r²SCAN on HSE06 geometries gives the Mn_Si defect in β-trisilicon tetranitride (P6_3/m, #176) (charge -2, spin 5/2, about Cs symmetry, nucleus: Mn with 4 N at 1.97 to 1.99 Å, part of the defect and with the most spin) (remark: transition-metal guests' couplings missed their lab check; the orbital term is left out, and may be large) a ⁵⁵Mn Fermi contact parameter of -81.6 MHz and a ⁵⁵Mn anisotropic hyperfine coupling b (A∥ = a + 2b) of -1.32 MHz. RPBE//rev-vdW-DF2 predicts that the reaction CH3C(O)NCH* → CH3C(O)NC* + H* on Ru(10-15) has an activation energy from the adsorbed reactant of 0.45 eV. HSE06 (relaxed in HSE06) predicts that H interstitial in amorphous In-Ga-Zn-O (In:Ga:Zn = 10:1:1) (mean over samples, EF = E_CBM, vs. ½H2) (remark: a learned potential made the glass; the activation energy is too high, to judge by measurements) has a formation plus migration energy for long-range diffusion, from the lowest-energy site, charge state +1 of -0.17 eV. r²SCAN-D4//PBE0-D3(BJ) predicts that the gas-phase reaction RuO3 → RuO + O2 (remark: the same calculation in ωB97M-V missed its lab check on main-group barriers; the saddle lies below the separated products; the program warned about an electronic state; the products need a change of spin) has an activation enthalpy at 298 K (one step) of 311.6 kJ mol⁻¹. r2SCAN predicts that tetragonal (P42/nmc) ZrO2 with Ti on 12.5% of the cation sites (clamped to the polar phase's (111) plane at +2% biaxial strain, in its own lowest orientation, one quasi-random Zr28Ti4O64 cell) (remark: not checked against measurements; the tetragonal cell is distorted, and is tetragonal only on average) has a calculated band gap (counting any defect levels) of 3.52 eV. BEEF-vdW on rev-vdW-DF2 geometries gives an ordered monolayer of the sulfonic acid C18H38O3S (R-SO3H → RSO3* + ½ H2, R = octadecyl) on clean Cu(100) (areal density 5.26 nm⁻², 2-molecule supercell) (remark: this kind of calculation missed its lab check; such changes were mostly too negative) a work function change upon coating of -0.42 eV. harmonic transition-state theory on r²SCAN+rVV10//rev-vdW-DF2 predicts that the reaction acac* + N2H4* → Hacac* + NH2NH* on Ir(211) (Hacac: acetylacetone (enol), acac: acetylacetonate) (remark: the same calculation in rev-vdW-DF2 missed its lab check on barriers) has a log10(kf/s⁻¹) at 200 °C, per site at unit coverages of 1.2, a log10(kf/s⁻¹) at 300 °C, per site at unit coverages of 3.3, a log10(kf/s⁻¹) at 400 °C, per site at unit coverages of 4.9 and a log10 kb (s⁻¹ per site, unit coverages) at 300 °C of 4.6. harmonic transition-state theory on r²SCAN+rVV10//rev-vdW-DF2 gives the surface step RhCl(CO)2* + O* → RhCl(CO)* + CO2* on the (111) face of rhodium (remark: the same calculation in rev-vdW-DF2 missed its lab check on barriers; the saddle is only one stage's, and another may be higher; a lower path, on which other bonds change too, may exist; DFT didn't follow the whole path; the slab's lower magnetic state isn't used) a log10(kf/s⁻¹) at 200 °C, per site at unit coverages of -6.2, a log10(kf/s⁻¹) at 300 °C, per site at unit coverages of -2.7, a log10(kf/s⁻¹) at 400 °C, per site at unit coverages of -0.3 and a log10 kb (s⁻¹ per site, unit coverages) at 300 °C of 2.0.